Calculated properties

B3LYP-D4/C-PCM run on fourth transition state in the aqueous cleavage of the Ge-N bond of Ge(OH)3-NH2 (a cluster model of the oxidised surface of a nitride of Ge) by H2O2 (keeping its O-O bond), 3 further explicit waters, etchant at 1 mol/L, associative path; at this point: Ge-O breaks finished: Ge–N distance to the leaving group = 2.037 Å, absolute value of the imaginary frequency = 55 cm^-1
transition-state theory on r2SCAN+rVV10 run on clean Mo(110), reaction Hf(OiPr)4 → Hf(OiPr)3* + OiPr* (Hf(OiPr)4 = tetraisopropoxohafnium), lateral cell area 1.54 nm², under 10 Pa of gas (remark: this method missed its lab check on sticking probabilities; the product can fall back, so it assumes a further step that takes 1 s) finished: common logarithm of the net per-site reaction rate in s⁻¹ at 150 °C, competition from other reactions ignored = 3.6, common logarithm of the net per-site reaction rate in s⁻¹ at 250 °C, competition from other reactions ignored = 3.2, common logarithm of the net per-site reaction rate in s⁻¹ at 350 °C, competition from other reactions ignored = 2.9, common logarithm of the net per-site reaction rate in s⁻¹ at 450 °C, competition from other reactions ignored = 2.7
harmonic transition-state theory on rev-vdW-DF2 run on hydrogen transfer from adsorbed NH₂NH to the N-terminated ε-TaN(101̄1) surface to form adsorbed NHNH (remark: this method missed its lab check on barriers) finished: log10 k_fwd (s⁻¹) at 200 °C = 9.1, log10 k_fwd (s⁻¹) at 300 °C = 9.8, log10 k_fwd (s⁻¹) at 400 °C = 10.2, base-10 logarithm of the per-site reverse rate constant in s⁻¹ at 300 °C and unit coverages = -5.3
transition-state theory on optB88-vdW//r2SCAN+rVV10 run on clean Ru(0001), reaction RuO4 → RuO3* + O* at a full inhibitor layer of isopropanol (bound by iPrOH → C3H7O* + ½ H2; 3.8 per nm²), lateral cell area 1.57 nm², under 10 Pa of gas (remark: not checked against measurements; an upper limit; the inhibitors move aside, over an unknown barrier; with estimated vibrations) finished: log10 of the reactive sticking probability at 250 °C = 0.0
scalar-relativistic r2SCAN run on isolated neutral S–Cr diatomic system, lowest electronic state found, positive when Cr carries the partial positive charge finished: electric dipole moment μ(r = 1.1 Å) = -0.23 D, electric dipole moment μ(r = 1.2 Å) = 0.59 D, electric dipole moment μ(r = 1.3 Å) = 0.68 D, electric dipole moment μ(r = 1.4 Å) = 1.66 D, electric dipole moment μ(r = 1.5 Å) = 2.15 D, electric dipole moment μ(r = 1.6 Å) = 2.66 D
DFT (PBEsol) run on diamond (carbon), fluorine interstitial defect (Fᵢ), charge state +1 (remark: from a small supercell, whose images affect the defect strongly; rough, as an atom is too loosely held to be harmonic) finished: minimum principal value of the onsite force-constant tensor Φ_ii of the fluorine atom = 5.2 eV/Å², on-site force constant of F along the intermediate principal axis = 23.5 eV/Å², on-site force constant of F along the stiffest direction = 91.2 eV/Å²
DFT (r2SCAN) run on stack of SiO2 on relaxed Si0.5Ge0.5(001), interface #2 (remark: one small model of the interface; the alloy is an ordered stand-in; the same calculation in HSE06 missed its lab check) finished: VBO (VBM of Si₀.₅Ge₀.₅ minus VBM of amorphous SiO₂) = 3.64 eV, conduction band edge offset between Si₀.₅Ge₀.₅ and amorphous SiO₂ (positive when the Si₀.₅Ge₀.₅ edge is lower) = 2.13 eV
B3LYP-D4/C-PCM run on first intermediate in the aqueous cleavage of the Ge-O bond of Ge(OH)3-OH by HF2⁻, 3 further explicit waters, etchant at 1 mol/L, associative path; at this point: adduct finished: Ge–O distance to the leaving group = 1.816 Å, Ge–F distance to the incoming group = 1.895 Å, ∠(new bond, bond to LG) = 89 °
DFT (PBEsol) run on (NH₂ + H)/Si(100)-(2×1) with one pair on every dimer and all pairs oriented alike along the row, band of the scissor of NH2 bonded to Si (4 modes per cell), simulation cell of 1.2 nm² finished: intensity-weighted harmonic frequency ΣI_iω_i/ΣI_i = 1501 cm^-1
DFT (PBEsol) run on Au4 Ca3 [R3̄], cell and coordinates from the r²SCAN meta-GGA finished: ρ₀λ product along a (constant mean free path approximation) = 23.8 ×10⁻¹⁶ Ω m², resistivity–mean free path product for transport along c, constant-λ approximation = 19.9 ×10⁻¹⁶ Ω m², ρ×λ figure of merit (constant mean free path, from the isotropic average of the conductivity tensor) = 22.3 ×10⁻¹⁶ Ω m²
rev-vdW-DF2//r2SCAN+rVV10 run on solid iridium [Fm-3m], etch reaction Ir(s) + 3 Hacac(g) → Ir(acac)3(g) + 1.5 H2(g) (remark: only r2SCAN+rVV10 has a lab check's verdict) finished: net reaction energy per atom removed = 1.38 eV
ωB97M-V//PBE0-D3(BJ) run on gas-phase reaction BiH2I → BiH + HI (remark: not checked against measurements; spin-orbit coupling is treated only roughly) finished: ΔH_298K for the reaction = 102.6 kJ/mol, reaction Gibbs energy, Δ_rG, at T = 298 K and p = 1 bar = 69 kJ/mol, reaction Gibbs energy, Δ_rG, at T = 500 K and p = 1 bar = 46 kJ/mol, reaction Gibbs energy, Δ_rG, at T = 700 K and p = 1 bar = 23 kJ/mol
RPBE//rev-vdW-DF2 run on surface reaction Al(N(CH₃)₂)3Cl(ads) → Al(N(CH₃)₂)3(ads) + Cl(ads) on aluminum-terminated γ-TiAl(110) (remark: this method puts whole depositions too far uphill) finished: reaction energy with each species adsorbed separately = -0.05 eV
DFT (r2SCAN) run on cobalt disilicide [Fm3̄m], fluorite, under uniaxial compressive stress in the [100] direction finished: length of the most stretched Si–Si bond at 10% compressive strain = 2.759 Å, length of the most stretched Si–Si bond at 12% compressive strain = 2.780 Å
HSE06-D3(BJ)//r2SCAN+rVV10 run on α-cristobalite SiO2(101) with 4.9 single silanols per nm², reaction O-Hf(MeCp)2(OMe)* + O3 → O-Hf(MeCp)(OMe)(MeCpO3)* (oxidant's insertion; following O-H* + Hf(MeCp)2Me(OMe) → O-Hf(MeCp)2(OMe)* + CH4; the grafted Hf is bonded to one O of the surface), 1.63 nm² cell (remark: not checked against measurements; one determinant describes ozone poorly) finished: activation energy from an intermediate = 0.09 eV, apparent activation energy (TS relative to the separated reactants) = -0.17 eV, ΔE‡_rev = 0.87 eV, overall activation energy, largest rise from any state to a later one = 0.09 eV
B2GP-PLYP-D3(BJ)//ωB97X-D3(BJ) run on gas-phase dissociative ionization e⁻ + MoCl4(OMe) → MoCl4 + OCH3⁺ (rearranged) + 2 e⁻ (remark: not checked against measurements) finished: thermochemical threshold at 0 K = 9.65 eV
r2SCAN+rVV10 run on unsupported monoclinic θ-Al₂O₃(2̄01) film (C2/m, 4 cation layers), indices in the a, b, c = 11.8, 2.9, 5.6 Å setting, adsorbate-free (remark: not checked against measurements; the film left that phase as it relaxed, and what it became depends on the search; the k-mesh can miss a band edge) finished: ionization energy averaged over both surfaces = 7.93 eV, EA (average of both surfaces) = 2.99 eV, calculated E_gap (counting any surface states) = 4.94 eV
PBE0-D3(BJ) run on gas-phase reaction Ge(nBu)Cl3 → GeHCl3 + C4H8, C4H8: 1-butene (remark: not checked against measurements) finished: ΔH_298K for the reaction = 145.5 kJ/mol, reaction entropy at 298 K and 1 bar = 165 J/(mol K)
RPBE ΔSCF on r2SCAN+rVV10 geometries run on clean W(110), O atom (in C5MoO5; bonded to C, and to 2 W of the surface) of the adsorbed product of the step Mo(CO)6 → Mo(CO)5* + CO*, at a coverage of 0.88/nm² (remark: its lab check passed, but had no case like this; the product may have lower forms) finished: O 1s BE (vs. E_F, one-point calibration to experiment) = 531.46 eV
transition-state theory on ωB97M-V//r2SCAN+rVV10 run on a-Si₃N₄ slab terminated by NH₂ (4.3 nm⁻²) and NH (4.3 nm⁻²), reaction [C5H7O2]* + Hf(OtBu)4 → OtBu* + [C5H7O2]Hf(OtBu)3 (Hf(OtBu)4 = tetrakis(tert-butoxo)hafnium) at a full inhibitor layer of acetylacetone (enol) (bound by Hacac + NH2* → C5H7O2* + NH3; 3.4 per nm²), lateral cell area 1.16 nm², under 10 Pa of gas (remark: not checked against measurements; crowded by its periodic images; from a constrained structure, not a true saddle; its edge-sharing tetrahedra may be unusually reactive; one patch of a glass that a learned potential made; the final products' energy is unknown; the slab has a lower form; with estimated vibrations) finished: common logarithm of the net per-site reaction rate in s⁻¹ at 150 °C, competition from other reactions ignored = -76.6, common logarithm of the net per-site reaction rate in s⁻¹ at 250 °C, competition from other reactions ignored = -63.3, common logarithm of the net per-site reaction rate in s⁻¹ at 350 °C, competition from other reactions ignored = -54.2
r2SCAN+rVV10 run on a shorted capacitor of tetragonal (P4mm) BaTiO3 (001) between SrO-ended SrRuO3(001) electrodes, 17 cation planes thick, ending in TiO2, at -3% biaxial strain, cubic perovskite SrRuO3 strained to fit the film, abrupt single-domain model, planes counted from the interface that the polarization points away from (remark: not checked against measurements) finished: out-of-plane polar displacement of cations relative to anions in cation layer 1 = 0.17 Å, out-of-plane polar displacement of cations relative to anions in cation layer 2 = 0.19 Å, out-of-plane polar displacement of cations relative to anions in cation layer 3 = 0.19 Å, out-of-plane polar displacement of cations relative to anions in cation layer 4 = 0.18 Å, out-of-plane polar displacement of cations relative to anions in cation layer 5 = 0.19 Å, out-of-plane polar displacement of cations relative to anions in cation layer 6 = 0.17 Å
DD-RSH-CAM run on IGZO [R3m], gadolinium replacing zinc (Gd_Zn) (remark: a further charge may be stable; this method missed its lab check) finished: highest stable defect charge state = 1 e, lowest thermodynamically stable charge state = 0.00 e
DFT (r2SCAN) run on one added water molecule (whole or as two hydroxyls) in amorphous In-Ga oxide (In:Ga = 1:5), charge 0, as two hydroxyls, with O bonded to Ga at 1.96 Å, Ga at 2.25 Å, In at 2.31 Å, and O bonded to Ga at 1.91 Å, Ga at 1.96 Å (remark: a learned potential made the glass) finished: ω_max of the defect (harmonic, host fixed) = 3663 cm^-1, average Bader charge of those O atoms = -1.29 e
ωB97M-V//ωB97X-D3(BJ) run on gas-phase dissociative electron attachment e⁻ + Sb(SiMe3) → Sb⁻ + SiMe3 (remark: not checked against measurements) finished: thermochemical threshold at 0 K = 1.33 eV
DFT-LDA run on wurtzite AlN co-doped with Li (2.08% of cation sites) and Si (4.17% of cation sites), no applied stress, one SQS realization with cell contents Al₄₅Si₂LiN₄₈ (remark: the same calculation in r2SCAN+rVV10 missed its lab check) finished: electronic dielectric constant in the basal plane = 4.46, optical dielectric constant along the c-axis = 4.69
HSE06 (partly with r2SCAN force constants) + T-matrix and Boltzmann transport run on bixbyite indium sesquioxide, magnesium interstitial defect (Mgᵢ), N_defect = 1e20 cm^-3, charge state +2, free-carrier scattering omitted (remark: the same calculation in r2SCAN missed its lab check on dopants that give free carriers; the defect's scattering is probably a little low) finished: thermal conductivity (lattice part, 200 K) = 17.3 W/(m·K), thermal conductivity (lattice part, 400 K) = 8.26 W/(m·K), thermal conductivity (lattice part, 600 K) = 5.74 W/(m·K)
RPBE on rescaled r2SCAN geometries run on titanium [P6₃/mmc], boron interstitial defect (Bᵢ), B in its ground-state site, adjacent to 6 Ti, reference state: alpha-rhombohedral boron (remark: the same calculation in r2SCAN missed its lab check on heats of solution) finished: E_sol (no ZPE) = -0.33 eV
PBEsol ΔSCF on r2SCAN+rVV10 geometries run on hydroxyl-covered monoclinic HfO₂(1̄11) with OH densities of 2.3 nm⁻² (terminal) and 2.3 nm⁻² (bridging), N atom (bonded to 2 C and Si, and to Hf of the surface) of intact adsorbed SiH(NMe2)3, at a coverage of 0.76/nm² (remark: not checked against measurements) finished: N 1s core-level shift relative to N bonded to 2 C and Si in gas-phase SiH(NMe2)3 = 0.25 eV
r2SCAN+rVV10//PBE0-D3(BJ) run on gas-phase reaction CH3N(CH3)CHCHN(CH3)CH3 → CH3N(CH3)CHCHNCH3 + CH3 finished: ΔH_298K of reaction = 209.4 kJ/mol
r2SCAN + transition-state theory with r2SCAN vibrations run on ruthenium monosilicide [Pm3̄m], 0.2 at% Si above stoichiometry (remark: this method missed its lab check on diffusion in compounds; a lower path may exist) finished: diffusion activation energy Q of Si for net transport, not tracer diffusion, at 300 °C = 2.84 eV, log10 D_Si (cm²/s) at 100 °C, net transport, not tracer = -35.9, log10 D_Si (cm²/s) at 300 °C, net transport, not tracer = -22.5, log10 D_Si (cm²/s) at 400 °C, net transport, not tracer = -18.8, pre-exponential factor of the net-transport (not tracer) diffusion coefficient of Si = 300 cm²/s, activation volume describing the pressure dependence of the net-transport, non-tracer diffusivity of Si = 1.57 atomic volumes
PBEsol on rescaled r2SCAN geometries run on Ru2 Si1 [Pnma], freestanding 0.4 nm (010) film, 2 monolayers, 300 K, transport along [001] (remark: not checked against measurements; very sensitive to the Fermi level) finished: ballistic electrical conductance per unit transverse length = 1.75 G₀/nm, ballistic conductance per unit cross-sectional area = 0.340 ×10¹⁵ S/m², ballistic conductance per unit area relative to bulk = 0.621, ratio of electrical conductivity to that of the bulk for a common constant relaxation time = 0.443
HSE06 on r2SCAN geometries run on amorphous mixed oxide of indium, gallium and zinc in the atomic proportions 1:2:1, O atom (bonded to 1 In, 2 Ga and 1 Zn; 2.88 Å from the defect) at interstitial H (charge -1; as H on metal; nearest metals Ga at 1.5 Å, Ga at 2.7 Å, In at 2.8 Å, Ga at 3.0 Å and Ga at 3.0 Å) (remark: such values missed their lab check; a learned potential made the glass; usually not the lowest form at this charge; includes a lasting rearrangement of the glass; the sign means little, as η is near 1) finished: ¹⁷O quadrupolar coupling constant C_Q = -2.22 MHz